DFT results

Q: What does r²SCAN give for LiNaB2C2 (P6_3/mmc) (carriers: holes, per-atom: 0.1)?
A: The r2SCAN T_c for p-type doping of 0.1 holes per atom is 51.2 K, the superconducting critical temperature T_c at a hole doping of 0.1 per atom (anisotropic theory, r2SCAN) is 97.4 K, the r2SCAN electron-phonon coupling constant λ at a doping of 0.1 holes per atom is 1.03 and the Allen–Dynes log-average phonon frequency (0.1 holes/atom, r2SCAN) is 58.2 meV.